Task: estimate the r2SCAN result for the Σ59 (553)[1-10] symmetric tilt grain boundary in bcc W.
Answer: d_min(W-W) 2.45 angstrom

Task: estimate the B3LYP-D4/C-PCM with 12 explicit outer waters result for the aqueous species Co(NH₃)(H₂O)₅³⁺ (octahedral, spin multiplicity 1).
Answer: average Co–N(NH₃) bond distance 1.929 angstrom, d_avg(Co–OH₂) 1.926 angstrom, total number of HBs donated to the outer solvating waters 10 and number of H-bonds accepted from outer-shell waters 1

Q: What does PBEsol give for wurtzite AlN co-doped with Zn (16.7% of cation sites) and Ti (16.7% of cation sites) ((0001) film, +2% biaxial strain, one Al₃₂Zn₈Ti₈N₄₈ SQS, single-domain) (remark: the same calculation in r2SCAN+rVV10 missed its lab check)?
A: The piezoelectric strain coefficient d33,f of a clamped thin film, normal to the film plane is 11.03 pm/V.

Q: What does r²SCAN+rVV10 give for the reaction O-H* + Mo(C6H6)2 → O-Mo(C6H6)(C6H6·H)* on a-HfO₂ with an OH site density of 6.7 sites/nm² (1.19 nm² periodic slab model) (remark: one patch of a glass that a learned potential made)?
A: The final-state (FS) bond length of the new H–C bond is 1.10 angstrom and the final-state (FS) bond length of the new Mo–O bond is 2.00 angstrom.

Task: estimate the RPBE//rev-vdW-DF2 result for MoF₂ on the Si-terminated (110) surface of Mo₃Si (remark: the same calculation in rev-vdW-DF2 missed its lab check).
Answer: formation energy relative to Mo(s), HF(g) and H₂(g) -0.89 eV

Task: estimate the r2SCAN result for O at an interstitial site in amorphous InGaZnO₄ formed by cooling at 270 K/ps (at a site where it rests at charge 0 as a peroxide ion, with O bonded to Zn at 2.02 Å, Ga at 2.06 Å, and O bonded to Ga at 1.98 Å, Zn at 2.03 Å) (remark: a learned potential made the glass; not checked against measurements, and a related check on crystals missed; the RPA puts such levels lower in energy; one site in one model; includes a lasting rearrangement of the glass).
Answer: transition level ε(-2/0) measured down from the CBM 1.00 eV

Q: What does r²SCAN+rVV10//rev-vdW-DF2 give for the reaction Ru(cymene)(tmm)* + O* → Ru(cymene)* + CH2C(CH2)CH2O* on Ru(0001) (cymene: p-cymene, tmm: trimethylenemethane) (remark: the same calculation in rev-vdW-DF2 missed its lab check; the path may rise further; only an estimate, as no saddle converged)?
A: The activation energy Ea (reference: reactants adsorbed separately) is 1.28 eV.

Q: What does PBE0-D3(BJ)/SMD//B3LYP-D4 give for the aqueous cleavage of the Si-C bond of Si(OH)2F-CH3 (a cluster model of a low-k organosilicate) by F⁻ (3 further explicit waters, etchant at 1 mol/L, associative path) (remark: this method missed its lab check)?
A: The ΔGRC relative to isolated reactants (T = 25 °C) is 12.8 kJ mol⁻¹, the ΔG of TS1 for Si-F bond formation at 25 °C with respect to the separate reactants is 42.4 kJ mol⁻¹, the Gibbs free energy of the intermediate (adduct) relative to the separated reactants at 25 °C is 26.8 kJ mol⁻¹, the ΔG(25 °C) for separated reactants → TS2 (2 H transfers accompanying Si–C cleavage) is 169.2 kJ mol⁻¹ and the ΔG of the product complex vs. separated reactants (25 °C) is -69.8 kJ mol⁻¹.